Relaxed structures from a DFT study of P substituting for Si at the coincidence interface of Si-terminated CoSi2(111) with Si-terminated 3C-SiC(111)

They can include metastable forms and reference structures, such as a clean host or a free molecule. Learned potentials proposed many of the starting structures, and made any amorphous part.

A periodic cell (C52Co36PSi123), relaxed in r2SCAN with the first 53 atoms held:
212
Lattice="11.2757 0 0 -5.6379 9.765 0 0 0 22.6216" pbc="T T T"
Co 0.56 2.131 0.224
Co 3.724 2.077 0.18
Co 7.621 2.184 0.18
Co 5.58 5.506 0.18
Co -4.067 8.218 0.224
Co 3.518 9.182 0.224
Co -1.726 5.23 0.847
Co 1.977 5.653 0.847
Co -0.24 8.648 0.847
Si 2.005 0.775 1.145
Si 9.608 1.346 1.145
Si 5.312 7.645 1.145
Si 5.624 1.184 1.162
Si 0.259 4.25 1.183
Si 3.857 4.306 1.162
Si 7.444 4.276 1.162
Si -2.081 7.419 1.183
Si 1.834 7.861 1.183
Si 0.004 0 19.827
Si 6.062 1.487 19.945
Si 0.769 2.977 19.949
Si 3.901 3.776 19.945
Si 6.963 4.503 19.945
Si -3.438 7.615 19.949
Si 2.681 8.939 19.949
Si 2.999 0.852 20.002
Si 9.044 2.169 20.002
Si -1.332 5.279 19.962
Si 1.738 5.97 19.962
Si 4.882 6.745 20.002
Si -0.395 8.283 19.962
C -0.994 3.494 20.524
C 2.13 4.197 20.493
C -3.062 5.826 20.493
C 3.115 7.154 20.524
C -2.11 8.883 20.524
C 0.944 9.508 20.493
C 9.593 0.386 20.564
C 1.181 1.268 20.564
C 4.352 2.074 20.629
C 7.309 2.729 20.629
C 5.264 4.963 20.629
C 0.004 6.51 20.604
C 6.151 8.112 20.564
Si 5.642 3.255 22.177
Si 0.004 0 22.281
Si 2.08 3.745 22.298
Si -3.429 6.095 22.298
Si 1.361 9.69 22.298
Si -1.45 3.329 22.35
Si 3.486 6.842 22.35
Si -2.024 9.36 22.35
Si 0.004 6.51 22.529
Si 0.163 2.144 2.627
Si 3.753 2.145 2.613
Si 7.557 2.174 2.611
Si 5.627 5.452 2.613
Si -3.852 8.568 2.628
Si 3.716 8.831 2.623
Si 1.887 5.367 2.994
Si -1.906 5.461 2.996
Si 0.068 8.704 2.992
Co 1.938 0.98 3.423
Co 5.677 1.126 3.435
Co 9.481 1.188 3.41
Co 3.79 4.294 3.447
Co 7.482 4.35 3.431
Co 5.523 7.613 3.409
Co -0.018 4.302 3.468
Co -1.88 7.649 3.45
Co 1.943 7.582 3.455
Si 5.656 3.256 4.248
Si 0.009 0.002 4.293
Si 3.798 0.029 4.315
Si 7.6 0.062 4.256
Si 1.909 3.171 4.282
Si 9.37 3.268 4.312
Si 0.014 6.513 4.312
Si 3.781 6.476 4.317
Si 7.442 6.545 4.252
Si 1.878 1.058 5.776
Si 5.65 1.078 5.76
Si 9.443 1.099 5.761
Si 0.022 4.339 5.784
Si 7.543 4.345 5.761
Si 3.772 4.362 5.773
Si -1.881 7.595 5.768
Si 1.894 7.62 5.771
Si 5.626 7.626 5.76
Co 7.535 0.005 6.548
Co 5.657 3.26 6.516
Co -3.744 6.521 6.54
Co -1.832 3.27 6.584
Co 1.893 3.275 6.61
Co 0.01 6.518 6.567
Co 3.75 6.55 6.593
Co -1.879 9.731 6.589
Co 0.013 0.001 6.652
Si 3.805 2.145 7.199
Si 7.544 2.188 7.237
Si 5.642 5.434 7.231
Si 1.891 5.476 7.343
Si 0.025 2.159 7.383
Si -1.862 5.432 7.355
Si -3.766 8.656 7.41
Si 0.012 8.683 7.357
Si 3.76 8.722 7.413
Si 7.461 0.024 8.829
Si -1.779 3.267 8.845
Si 5.643 3.263 8.788
P 1.932 3.382 8.833
Si -3.724 6.455 8.82
Si 0.005 6.522 8.82
Si 3.731 6.608 8.857
Si -1.922 9.708 8.853
Si 0.022 0.017 8.966
Co 3.698 2.181 9.41
Co 5.616 5.458 9.448
Co 7.564 2.195 9.454
Co 0.248 2.235 9.813
Co -1.796 5.388 9.773
Co 1.892 5.519 9.768
Co -0.075 8.647 9.764
Co -3.832 8.506 9.89
Co 3.674 8.851 9.888
Si 5.648 1.153 10.143
Si 3.803 4.32 10.165
Si 0.078 4.382 10.225
Si 7.466 4.356 10.154
Si -1.897 7.528 10.201
Si 1.84 7.673 10.199
Si 2.044 0.937 10.305
Si 9.466 1.304 10.273
Si 5.468 7.525 10.296
Si 0.773 2.954 12.334
Si -1.36 5.29 12.271
Si 1.741 5.937 12.27
Si -3.466 7.625 12.335
Si -0.374 8.297 12.269
Si 2.702 8.946 12.334
Si 6.06 1.489 12.442
Si 6.957 4.5 12.449
Si 3.007 0.792 12.469
Si 9.088 2.198 12.459
Si 3.898 3.766 12.456
Si 4.831 6.755 12.467
Si 5.635 9.743 12.636
C 0.004 6.508 12.92
C -0.926 3.511 13.004
C 2.127 4.202 12.995
C -3.058 5.822 12.99
C 3.062 7.196 13.008
C -2.127 8.808 13.01
C 0.937 9.501 12.986
C 9.55 0.462 13.111
C 1.262 1.253 13.1
C 4.328 2.018 13.063
C 7.365 2.732 13.058
C 5.228 4.999 13.065
C 6.098 8.024 13.121
Si 0.004 6.508 14.844
Si 7.372 2.741 14.949
Si -0.889 3.515 14.902
Si 2.147 4.247 14.905
Si -3.027 5.781 14.902
Si 3.039 7.229 14.905
Si -2.142 8.774 14.905
Si 0.889 9.495 14.9
Si 9.535 0.477 14.989
Si 1.286 1.263 14.985
Si 4.333 2.008 14.952
Si 5.218 5.004 14.954
Si 6.095 8.01 14.994
C 4.786 0.251 15.542
C 8.668 4.012 15.54
C 0.419 4.762 15.512
C 3.47 5.493 15.544
C -1.716 7.018 15.512
C 1.306 7.741 15.511
C 7.8 0.983 15.563
C -0.458 1.764 15.552
C 2.593 2.514 15.561
C 5.641 3.251 15.563
C 6.527 6.255 15.567
C 4.34 8.48 15.554
C -3.876 9.277 15.553
Si 4.765 0.252 17.448
Si -0.46 1.76 17.433
Si 5.641 3.253 17.447
Si 8.679 3.994 17.447
Si 0.42 4.764 17.42
Si 3.481 5.513 17.449
Si -1.716 7.019 17.42
Si 1.306 7.743 17.419
Si 4.347 8.481 17.434
Si -3.878 9.284 17.433
Si 7.797 0.967 17.455
Si 2.582 2.529 17.454
Si 6.544 6.263 17.457
C 0.827 3.012 18.047
C -3.436 7.544 18.047
C 2.619 8.97 18.047
C -5.635 9.764 17.974
C 3.025 0.795 18.081
C 6.058 1.498 18.061
C 9.078 2.217 18.08
C 3.912 3.77 18.06
C 6.954 4.492 18.061
C -1.303 5.267 18.056
C 1.731 5.998 18.056
C 4.821 6.748 18.082
C -0.418 8.261 18.056

A periodic cell (C52Co36PSi123), relaxed in r2SCAN with the first 53 atoms held:
212
Lattice="11.2757 0 0 -5.6379 9.765 0 0 0 22.6216" pbc="T T T"
Co 0.56 2.131 0.224
Co 3.724 2.077 0.18
Co 7.621 2.184 0.18
Co 5.58 5.506 0.18
Co -4.067 8.218 0.224
Co 3.518 9.182 0.224
Co -1.726 5.23 0.847
Co 1.977 5.653 0.847
Co -0.24 8.648 0.847
Si 2.005 0.775 1.145
Si 9.608 1.346 1.145
Si 5.312 7.645 1.145
Si 5.624 1.184 1.162
Si 0.259 4.25 1.183
Si 3.857 4.306 1.162
Si 7.444 4.276 1.162
Si -2.081 7.419 1.183
Si 1.834 7.861 1.183
Si 0.004 0 19.827
Si 6.062 1.487 19.945
Si 0.769 2.977 19.949
Si 3.901 3.776 19.945
Si 6.963 4.503 19.945
Si -3.438 7.615 19.949
Si 2.681 8.939 19.949
Si 2.999 0.852 20.002
Si 9.044 2.169 20.002
Si -1.332 5.279 19.962
Si 1.738 5.97 19.962
Si 4.882 6.745 20.002
Si -0.395 8.283 19.962
C -0.994 3.494 20.524
C 2.13 4.197 20.493
C -3.062 5.826 20.493
C 3.115 7.154 20.524
C -2.11 8.883 20.524
C 0.944 9.508 20.493
C 9.593 0.386 20.564
C 1.181 1.268 20.564
C 4.352 2.074 20.629
C 7.309 2.729 20.629
C 5.264 4.963 20.629
C 0.004 6.51 20.604
C 6.151 8.112 20.564
Si 5.642 3.255 22.177
Si 0.004 0 22.281
Si 2.08 3.745 22.298
Si -3.429 6.095 22.298
Si 1.361 9.69 22.298
Si -1.45 3.329 22.35
Si 3.486 6.842 22.35
Si -2.024 9.36 22.35
Si 0.004 6.51 22.529
Si 0.164 2.137 2.625
Si 3.749 2.143 2.611
Si 7.551 2.172 2.615
Si 5.625 5.453 2.612
Si -3.861 8.562 2.622
Si 3.711 8.829 2.624
Si 1.874 5.369 2.993
Si -1.919 5.478 2.994
Si 0.057 8.706 2.995
Co 1.941 0.965 3.422
Co 5.665 1.125 3.449
Co 9.478 1.188 3.409
Co 3.782 4.298 3.434
Co 7.479 4.35 3.432
Co 5.516 7.611 3.411
Co -0.036 4.305 3.451
Co 1.933 7.583 3.454
Co -1.892 7.663 3.469
Si 5.647 3.263 4.243
Si 0.005 -0.001 4.295
Si 7.596 0.061 4.254
Si 1.899 3.166 4.254
Si 9.364 3.267 4.313
Si 0.003 6.513 4.312
Si 3.772 6.475 4.313
Si 7.433 6.545 4.257
Si 3.792 0.032 4.356
Si 1.873 1.049 5.774
Si 5.64 1.077 5.779
Si 9.441 1.096 5.76
Si 0.015 4.335 5.77
Si 7.543 4.341 5.763
Si 3.761 4.361 5.76
Si -1.887 7.598 5.787
Si 1.889 7.607 5.772
Si 5.612 7.62 5.762
Co 7.533 0 6.542
Co 1.88 3.258 6.543
Co 5.653 3.263 6.508
Co -3.749 6.515 6.547
Co -1.83 3.261 6.586
Co 0.004 6.51 6.566
Co 3.74 6.539 6.589
Co 0.006 -0.001 6.657
Co -1.89 9.73 6.672
Si 3.78 2.197 7.193
Si 7.541 2.186 7.231
Si 5.63 5.429 7.235
Si 0.032 8.665 7.339
Si 0.04 2.164 7.408
Si -1.866 5.418 7.359
Si 1.884 5.431 7.358
Si -3.8 8.637 7.405
Si 3.754 8.705 7.41
Si 7.453 0.014 8.821
Si -1.775 3.244 8.849
Si 5.646 3.241 8.782
Si 1.93 3.294 8.824
Si 7.54 6.434 8.826
Si -0.002 6.509 8.82
Si 3.719 6.58 8.855
P -1.967 9.657 8.883
Si 5.636 9.757 8.966
Co 3.764 2.056 9.403
Co 7.577 2.19 9.449
Co 5.603 5.427 9.451
Co -1.79 5.36 9.779
Co 1.882 5.513 9.768
Co -0.127 8.657 9.759
Co 0.195 2.174 9.882
Co -3.814 8.511 9.855
Co 3.648 8.822 9.867
Si 3.784 4.245 10.146
Si 5.71 1.151 10.167
Si 0.091 4.341 10.2
Si 7.467 4.34 10.157
Si -1.91 7.479 10.226
Si 1.806 7.664 10.19
Si 2.023 0.959 10.302
Si 9.431 1.267 10.285
Si 5.471 7.509 10.274
Si 0.766 2.953 12.336
Si -1.361 5.291 12.264
Si 1.74 5.944 12.264
Si -3.458 7.633 12.343
Si -0.381 8.304 12.272
Si 2.703 8.949 12.33
Si 3.901 3.772 12.448
Si 3.013 0.8 12.467
Si 6.065 1.497 12.459
Si 9.079 2.205 12.459
Si 6.955 4.506 12.451
Si 4.833 6.764 12.454
Si 0 0.009 12.629
C 0.001 6.513 12.915
C -0.93 3.515 13.004
C 2.125 4.206 12.988
C -3.058 5.827 12.991
C 3.065 7.202 13.003
C -2.127 8.818 13.014
C 0.938 9.503 12.987
C 9.549 0.47 13.108
C 1.274 1.264 13.11
C 4.33 2.024 13.065
C 7.364 2.741 13.068
C 5.226 5.009 13.062
C 6.098 8.043 13.103
Si 0.002 6.512 14.841
Si -0.89 3.521 14.902
Si 2.146 4.251 14.901
Si -3.027 5.786 14.903
Si 3.041 7.234 14.9
Si -2.141 8.781 14.909
Si 0.89 9.498 14.902
Si 9.536 0.483 14.987
Si 1.292 1.27 14.989
Si 4.334 2.014 14.954
Si 7.372 2.748 14.955
Si 5.216 5.011 14.951
Si 6.094 8.02 14.986
C 4.787 0.256 15.543
C 8.667 4.018 15.543
C 0.419 4.767 15.51
C 3.469 5.498 15.541
C -1.716 7.023 15.512
C 1.306 7.744 15.509
C 7.801 0.987 15.564
C -0.457 1.769 15.551
C 2.596 2.521 15.565
C 5.641 3.257 15.564
C 6.525 6.263 15.562
C 4.34 8.485 15.55
C -3.876 9.281 15.553
Si 4.765 0.255 17.449
Si -0.46 1.763 17.432
Si 5.641 3.257 17.448
Si 8.679 3.998 17.448
Si 0.42 4.766 17.419
Si 3.48 5.516 17.448
Si -1.716 7.022 17.42
Si 1.306 7.744 17.418
Si 4.347 8.484 17.432
Si -3.878 9.287 17.433
Si 7.797 0.969 17.455
Si 2.583 2.533 17.456
Si 6.543 6.267 17.454
C 0.003 0.001 17.974
C 0.827 3.015 18.047
C -3.436 7.546 18.047
C 2.62 8.972 18.047
C 3.025 0.798 18.081
C 6.059 1.501 18.061
C 9.078 2.22 18.08
C 3.912 3.773 18.061
C 6.953 4.496 18.06
C -1.303 5.27 18.056
C 1.731 6 18.055
C 4.82 6.751 18.08
C -0.418 8.263 18.056

A periodic cell (C52Co36PSi123), relaxed in r2SCAN with the first 53 atoms held:
212
Lattice="11.2757 0 0 -5.6379 9.765 0 0 0 22.6216" pbc="T T T"
Co 0.56 2.131 0.224
Co 3.724 2.077 0.18
Co 7.621 2.184 0.18
Co 5.58 5.506 0.18
Co -4.067 8.218 0.224
Co 3.518 9.182 0.224
Co -1.726 5.23 0.847
Co 1.977 5.653 0.847
Co -0.24 8.648 0.847
Si 2.005 0.775 1.145
Si 9.608 1.346 1.145
Si 5.312 7.645 1.145
Si 5.624 1.184 1.162
Si 0.259 4.25 1.183
Si 3.857 4.306 1.162
Si 7.444 4.276 1.162
Si -2.081 7.419 1.183
Si 1.834 7.861 1.183
Si 0.004 0 19.827
Si 6.062 1.487 19.945
Si 0.769 2.977 19.949
Si 3.901 3.776 19.945
Si 6.963 4.503 19.945
Si -3.438 7.615 19.949
Si 2.681 8.939 19.949
Si 2.999 0.852 20.002
Si 9.044 2.169 20.002
Si -1.332 5.279 19.962
Si 1.738 5.97 19.962
Si 4.882 6.745 20.002
Si -0.395 8.283 19.962
C -0.994 3.494 20.524
C 2.13 4.197 20.493
C -3.062 5.826 20.493
C 3.115 7.154 20.524
C -2.11 8.883 20.524
C 0.944 9.508 20.493
C 9.593 0.386 20.564
C 1.181 1.268 20.564
C 4.352 2.074 20.629
C 7.309 2.729 20.629
C 5.264 4.963 20.629
C 0.004 6.51 20.604
C 6.151 8.112 20.564
Si 5.642 3.255 22.177
Si 0.004 0 22.281
Si 2.08 3.745 22.298
Si -3.429 6.095 22.298
Si 1.361 9.69 22.298
Si -1.45 3.329 22.35
Si 3.486 6.842 22.35
Si -2.024 9.36 22.35
Si 0.004 6.51 22.529
Si 0.156 2.143 2.627
Si 3.748 2.142 2.61
Si 7.552 2.171 2.611
Si 5.624 5.45 2.611
Si -3.855 8.56 2.627
Si 3.708 8.824 2.628
Si 1.874 5.367 2.996
Si -1.922 5.458 2.997
Si 0.055 8.699 2.997
Co 1.933 0.968 3.409
Co 5.669 1.123 3.434
Co 9.475 1.185 3.409
Co 3.783 4.295 3.435
Co 7.471 4.342 3.436
Co 5.517 7.608 3.409
Co -0.032 4.307 3.47
Co -1.886 7.64 3.469
Co 1.927 7.578 3.467
Si 5.641 3.253 4.249
Si 3.789 0.028 4.315
Si 7.591 0.061 4.254
Si 1.903 3.16 4.255
Si 9.361 3.262 4.315
Si 0.003 6.508 4.341
Si 3.774 6.472 4.314
Si 7.431 6.538 4.254
Si -5.634 9.764 4.29
Si 1.871 1.047 5.759
Si 5.634 1.08 5.762
Si 9.438 1.093 5.76
Si 0.013 4.329 5.787
Si 3.762 4.35 5.763
Si 7.529 4.335 5.764
Si -1.89 7.591 5.785
Si 1.886 7.608 5.786
Si 5.614 7.623 5.76
Co 1.88 3.249 6.544
Co 5.642 3.254 6.519
Co -3.757 6.516 6.543
Co 1.89 9.764 6.543
Co 0.005 -0.001 6.648
Co -1.839 3.258 6.59
Co 0.003 6.51 6.634
Co 3.741 6.54 6.59
Co -1.891 9.731 6.59
Si 3.772 2.156 7.236
Si 7.53 2.181 7.235
Si 5.628 5.424 7.235
Si -1.897 5.409 7.336
Si 1.908 5.413 7.336
Si 0.004 8.706 7.337
Si 0.036 2.16 7.408
Si -3.777 8.657 7.408
Si 3.756 8.711 7.408
Si 7.462 0.007 8.821
Si 1.917 3.304 8.822
Si 5.64 3.255 8.794
P 0.003 6.511 8.835
Si 7.545 6.455 8.821
Si -1.787 3.253 8.854
Si 3.719 6.588 8.854
Si -1.922 9.69 8.854
Si 0.004 0 8.955
Co 3.754 2.134 9.453
Co 7.554 2.183 9.451
Co 5.613 5.449 9.451
Co -1.761 5.402 9.746
Co 1.845 5.536 9.746
Co -0.073 8.593 9.746
Co 0.186 2.171 9.874
Co -3.844 8.519 9.875
Co 3.67 8.838 9.874
Si 5.67 1.113 10.144
Si 3.771 4.301 10.144
Si 7.482 4.351 10.144
Si 0.084 4.324 10.221
Si -1.928 7.533 10.22
Si 1.857 7.673 10.22
Si 2.039 0.966 10.287
Si 9.422 1.28 10.286
Si 5.461 7.517 10.286
Si 0.767 2.95 12.341
Si -1.351 5.294 12.269
Si 1.735 5.946 12.27
Si -3.461 7.63 12.34
Si -0.372 8.292 12.27
Si 2.706 8.951 12.341
Si 6.062 1.489 12.442
Si 3.902 3.775 12.442
Si 6.962 4.503 12.442
Si 3.01 0.804 12.461
Si 9.082 2.202 12.461
Si 4.834 6.761 12.461
Si 0.005 0.001 12.616
C 0.004 6.51 12.926
C -0.929 3.515 13.006
C 2.126 4.207 12.985
C -3.052 5.825 12.985
C 3.065 7.2 13.006
C -2.123 8.817 13.006
C 0.939 9.5 12.985
C 9.555 0.468 13.108
C 1.272 1.261 13.109
C 4.332 2.026 13.059
C 7.362 2.736 13.059
C 5.232 5.005 13.059
C 6.1 8.038 13.108
Si 0.004 6.511 14.847
Si 4.335 2.014 14.949
Si 7.371 2.745 14.949
Si -0.89 3.519 14.903
Si 2.148 4.25 14.9
Si 5.22 5.008 14.949
Si -3.025 5.784 14.9
Si 3.041 7.232 14.903
Si -2.14 8.78 14.903
Si 0.89 9.497 14.9
Si 9.539 0.481 14.987
Si 1.291 1.268 14.987
Si 6.096 8.017 14.987
C 4.787 0.256 15.54
C 8.667 4.015 15.54
C 0.42 4.765 15.511
C 3.471 5.496 15.54
C -1.716 7.023 15.511
C 1.307 7.744 15.511
C 7.802 0.986 15.561
C -0.456 1.768 15.552
C 2.596 2.52 15.561
C 5.642 3.256 15.562
C 6.528 6.261 15.561
C 4.341 8.484 15.552
C -3.874 9.28 15.552
Si 4.765 0.255 17.447
Si -0.459 1.762 17.432
Si 5.642 3.256 17.447
Si 8.679 3.997 17.447
Si 0.421 4.765 17.419
Si 3.482 5.515 17.447
Si -1.716 7.022 17.419
Si 1.307 7.744 17.419
Si 4.348 8.483 17.432
Si -3.877 9.286 17.432
Si 7.798 0.969 17.454
Si 2.584 2.532 17.454
Si 6.544 6.266 17.454
C 0.004 0 17.974
C 0.827 3.014 18.047
C -3.436 7.546 18.047
C 2.62 8.972 18.047
C 3.026 0.797 18.08
C 6.059 1.5 18.06
C 9.079 2.219 18.08
C 3.913 3.772 18.06
C 6.954 4.495 18.06
C -1.303 5.269 18.055
C 1.732 5.999 18.055
C 4.821 6.75 18.08
C -0.418 8.263 18.055

A slab (C52Co36PSi123, net moment 1 μB), relaxed in r2SCAN with the first 53 atoms held:
212
Lattice="11.2757 0 0 -5.6379 9.765 0 0 0 33.52" pbc="T T F"
Si 0.004 0 13.895
Si 6.061 1.487 14.012
Si 0.769 2.977 14.017
Si 3.901 3.776 14.012
Si 6.963 4.503 14.012
Si -1.332 5.278 14.03
Si 1.738 5.97 14.03
Si -3.438 7.615 14.017
Si -0.395 8.283 14.03
Si 2.681 8.939 14.017
Si 2.999 0.852 14.07
Si 9.044 2.168 14.07
Si 4.882 6.745 14.07
C 9.593 0.386 14.632
C 1.181 1.268 14.632
C -0.994 3.494 14.591
C 2.13 4.197 14.561
C -3.062 5.826 14.561
C 3.115 7.154 14.591
C 6.151 8.112 14.632
C -2.11 8.883 14.591
C 0.944 9.508 14.561
C 4.352 2.074 14.696
C 7.309 2.729 14.696
C 5.264 4.963 14.696
C 0.004 6.51 14.671
Si 5.642 3.255 16.244
Si 0.004 0 16.348
Si -1.45 3.329 16.417
Si 2.08 3.745 16.365
Si -3.429 6.095 16.365
Si 3.485 6.842 16.417
Si -2.024 9.36 16.417
Si 1.361 9.69 16.365
Si 0.004 6.51 16.596
Co 0.56 2.131 16.913
Co 3.724 2.077 16.869
Co 7.621 2.183 16.869
Co 5.58 5.505 16.869
Co -4.067 8.218 16.913
Co 3.518 9.182 16.913
Co -1.726 5.23 17.536
Co 1.977 5.653 17.536
Co -0.24 8.648 17.536
Si 2.005 0.775 17.835
Si 9.608 1.346 17.835
Si 5.312 7.645 17.835
Si 5.624 1.184 17.851
Si 0.259 4.25 17.872
Si 3.857 4.306 17.851
Si 7.444 4.276 17.851
Si -2.081 7.419 17.872
Si 1.834 7.861 17.872
Si 0 -0.001 6.503
Si 3.037 0.752 6.503
Si 6.074 1.502 6.511
Si 9.109 2.252 6.502
Si 0.878 3.01 6.503
Si 3.914 3.759 6.513
Si 6.946 4.509 6.514
Si -1.298 5.26 6.499
Si 1.74 6.007 6.5
Si 4.777 6.758 6.505
Si -3.462 7.508 6.505
Si -0.429 8.264 6.499
Si 2.599 9.009 6.505
C 9.538 0.496 7.091
C 1.301 1.254 7.091
C 4.338 2.002 7.102
C 7.377 2.755 7.102
C -0.861 3.506 7.087
C 2.179 4.26 7.102
C 5.214 5.01 7.107
C -3.026 5.757 7.104
C 0.006 6.51 7.09
C 3.041 7.257 7.092
C 6.081 8.011 7.092
C -2.161 8.764 7.09
C 0.868 9.514 7.103
Si 9.538 0.494 8.994
Si 1.3 1.259 8.994
Si 4.335 2.005 9.007
Si 7.377 2.75 9.007
Si -0.864 3.506 8.991
Si 2.174 4.265 9.005
Si 5.214 5.011 9.01
Si -3.023 5.756 9.007
Si 0.005 6.51 8.994
Si 3.04 7.258 8.994
Si 6.084 8.012 8.995
Si -2.161 8.765 8.993
Si 0.865 9.51 9.006
C 4.766 0.251 9.623
C 7.804 0.992 9.617
C -0.443 1.754 9.595
C 2.599 2.514 9.616
C 5.641 3.255 9.615
C 8.682 3.998 9.622
C 0.434 4.76 9.608
C 3.479 5.516 9.623
C 6.523 6.261 9.618
C -1.725 7.013 9.61
C 1.305 7.757 9.609
C 4.345 8.502 9.596
C -3.891 9.274 9.596
Si 4.756 0.255 11.525
Si 7.801 0.972 11.515
Si -0.453 1.754 11.487
Si 2.584 2.526 11.515
Si 5.642 3.255 11.507
Si 8.683 3.988 11.524
Si 0.425 4.761 11.507
Si 3.487 5.523 11.525
Si 6.54 6.268 11.515
Si -1.722 7.02 11.508
Si 1.308 7.75 11.507
Si 4.352 8.493 11.487
Si -3.887 9.284 11.487
C 0.004 0 12.04
C 3.018 0.794 12.146
C 6.059 1.499 12.123
C 9.085 2.214 12.145
C 0.829 3.007 12.113
C 3.913 3.772 12.123
C 6.954 4.494 12.123
C -1.302 5.266 12.13
C 1.734 6.001 12.13
C 4.822 6.758 12.146
C -3.442 7.547 12.114
C -0.42 8.264 12.131
C 2.625 8.977 12.113
Si 0.163 2.136 19.316
Si 3.757 2.132 19.301
Si 7.55 2.176 19.302
Si 5.616 5.441 19.304
Si -3.858 8.552 19.317
Si 3.706 8.826 19.316
Si 1.872 5.351 19.683
Si -1.927 5.454 19.685
Si 0.059 8.687 19.685
Co 1.944 0.955 20.086
Co 5.681 1.122 20.117
Co 9.476 1.194 20.086
Co 3.787 4.271 20.127
Co 7.452 4.342 20.129
Co 1.941 7.568 20.147
Co 5.502 7.599 20.085
Co -0.041 4.287 20.155
Co -1.895 7.643 20.155
Si 7.592 0.054 20.938
Si 1.9 3.152 20.941
Si 7.427 6.535 20.938
Si -5.635 9.759 20.916
Si 3.811 0.033 20.997
Si 5.64 3.241 20.973
Si 9.335 3.272 21.001
Si 3.772 6.436 20.996
Si 0.002 6.498 21.008
Si 1.894 1.047 22.445
Si 9.421 1.095 22.445
Si 5.615 7.592 22.442
Si 5.656 1.085 22.462
Si -0.001 4.319 22.494
Si 3.769 4.314 22.477
Si 7.505 4.334 22.479
Si -1.879 7.595 22.489
Si 1.897 7.584 22.484
Co 1.883 3.223 23.216
Co 7.507 6.515 23.215
Co -5.631 9.754 23.218
Co 1.902 9.761 23.215
Co 5.643 3.239 23.257
Co 9.385 3.254 23.261
Co 0.005 6.503 23.255
Co 3.761 6.482 23.256
Co -1.853 9.762 23.259
Si -0.003 2.161 24.031
Si 3.758 2.159 24.048
Si 7.527 2.157 24.049
Si 5.643 5.42 24.038
Si -3.75 8.676 24.029
Si 3.771 8.661 24.028
Si -1.88 5.428 24.055
Si 1.874 5.399 24.054
Si 0.021 8.667 24.056
Si 1.901 3.229 25.538
Si 5.642 3.257 25.542
Si 7.519 6.502 25.534
Si -1.878 9.745 25.536
Si 1.901 9.748 25.51
Si 5.642 9.754 25.535
Si 9.379 3.237 25.561
Si 0.005 6.521 25.555
Si 3.758 6.496 25.554
Co 3.807 2.135 26.343
Co 7.472 2.127 26.345
Co 0.006 2.161 26.312
Co -1.879 5.418 26.339
Co 1.879 5.4 26.339
Co 5.646 5.407 26.326
Co -3.749 8.673 26.317
Co 3.758 8.676 26.316
Co 0.018 8.725 26.356
Si 1.881 1.081 26.968
P 5.637 1.075 27.001
Si 9.407 1.084 26.972
Si -0.003 4.327 26.982
Si 3.756 4.327 26.983
Si 7.532 4.325 26.984
Si -1.865 7.584 26.987
Si 1.886 7.568 26.989
Si 5.642 7.586 26.975
